| Formula | Space group | System | Method | Result |
|---|---|---|---|---|
| Mn2PtAl3 | #47 | AFM ↑↓↑↓ | HSE06 | density of states within about 0.4 eV of the Fermi energy 0.306 states/eV per atom; maximum local spin moment 3.336 μ_B |
| Sr4MgZn3Ge4 | #25 | - | r2SCAN | density of states within about 0.4 eV of the Fermi energy 0.203 states/eV per atom; relative energy E_rel (reference: Imm2 ordering) 0.788 meV per atom |
| Pb8Si7C | #160 | - | r2SCAN | density of states within about 0.4 eV of the Fermi energy 0.183 states/eV per atom |
| ZrMn2Zn3 | #123 | -3% equibiaxial strain in (001) | rVV10+SOC | density of states within about 0.4 eV of the Fermi energy 0.708 states/eV per atom; maximum local spin moment 3.291 μ_B; maximum absolute local orbital moment 0.010 μ_B |